First-principles data

Formula	Symmetry	System	Theory	Result
In2GaAlSb4	R3m	-0.5% [11-20] uniaxial strain	DFT-LDA	ΔE vs. the undeformed cell 0.158 meV per atom; uniaxial stress (+ tensile, − compressive) -0.337 GPa
BaSnO2	P4mm	-	DFT-LDA	heat of formation -2.18 eV/atom